BaPd2Ga intermetallic (space group R-3m), (11-20) surface plane, 13.1 Å film
functional: HSE06
calculated band gap E_g: 0.0 eV

SrAu2SiSe4 (space group I222), (100) surface plane, 16.4 Å film
functional: r2SCAN
calculated band gap E_g: 1.5 eV